silver zinc gallium sulfide (AgZn2GaS4) (space group #82), (101) facet
functional: r²SCAN
surface energy: 0.66 J/m2

ZnInAsTe (space group #160), carriers: electrons
functional: HSE06 with spin-orbit coupling where it matters, at 300 K
density-of-states mass of the electrons in HSE06: 0.06 mₑ